First-principles data

rev-vdW-DF2 predicts that VNb3Ta4 (space group P4/mmm, no. 123) has an average DOS within approximately ±0.4 eV of the Fermi level of 1.429 states/eV per atom.
HSE06 hybrid DFT predicts that FeTlBr3(010) (space group Pnma, no. 62) (film 7.6 angstroms in thickness) (remark: doubtful: it includes the strain energy of another functional's geometry) has a specific surface energy of 0.06 J/m^2.
r²SCAN+D3(BJ)-ATM gives a neutral vacant Mg site (site 1 of 3) in Ta3Mg5N8 (space group R-3m, no. 166) (32-atom supercell, elemental reference states) a formation energy E_f of 3.67 eV.
r²SCAN+D3(BJ) predicts that Ta6TeS3 (space group Amm2, no. 38) has a mean S–neighbor distance (5 nearest neighbors) of 2.566 Å.
HSE06 hybrid DFT gives NiHf3Ge2 (space group Pnma, no. 62) (remark: doubtful: it includes the strain energy of another functional's geometry) a formation energy per atom of -0.73 eV per atom.
mBEEF gives the (001) surface of Pb2O3 (space group Pnma) (8.8 Å film) (remark: doubtful: it includes the strain energy of another functional's geometry) a specific surface energy of 0.51 J/m^2.
DFT (PBEsol) gives a neutral vacant Ba site in Bi4Ba3O12 (space group Im-3, no. 204) (38-atom supercell, elemental reference states) a formation energy E_f of 7.97 eV.
SCAN+rVV10 gives RbKZrCl6 (space group I-4) a formation energy per atom of -2.31 eV per atom.
rev-vdW-DF2 gives ZnGeS3 (space group R-3, no. 148) a formation energy per atom of -0.46 eV per atom.
DFT (PBEsol) gives ScYGe2 (space group Pmc2_1, no. 26) a θD from elastic constants of 401.0 K.
HSE06 hybrid DFT gives RhFeSrAs2(100) (space group I-4m2, no. 119) (film 6.0 angstroms in thickness) (remark: doubtful: it includes the strain energy of another functional's geometry) a specific surface energy of 0.40 J/m^2.
AM05 gives a neutral vacant In site (site 2 of 5) in Ga2In5P3As4 (space group Cm, no. 8) (42-atom supercell, elemental reference states) (remark: doubtful: it includes the strain energy of another functional's geometry) a formation energy E_f of 3.06 eV.